Calculated properties

## SnPt2S4Se2 in P3m1, +0.75% (0001) biaxial strain
DFT-LDA results
calculated Eg: 0.4 eV

## strontium hafnium oxide in Cmcm
HSE06 hybrid DFT results
calculated Eg: 5.5 eV
measured: SrHfO3 (cubic perovskite, Pm-3m): band gap 6.1 eV

## PrRhSi in P4/nmm, at the lattice parameters of PrCoSi
HSE06 hybrid DFT results
calculated Eg: 0.0 eV

## CaLa2O4 in Fd-3m, at the lattice parameters of CaLu2O4
HSE06 hybrid DFT results
calculated Eg: 5.0 eV

## Ga2Al2B3As7 in R3m, +3% (0001) biaxial strain
r2SCAN meta-GGA results
calculated Eg: 0.2 eV

## 2H-tantalum disulphide, +1% (0001) biaxial strain
rVV10 results
calculated Eg: 0.0 eV

## NaAgGaAlO4 in I-4, ordered I-4 structure with 100% unlike-atom pairs
HSE06 hybrid DFT results
calculated Eg: 2.8 eV

## Sr3Al3Si2SbO14 in P321, -1.5% (0001) biaxial strain
RS-DDH results
calculated Eg: 7.5 eV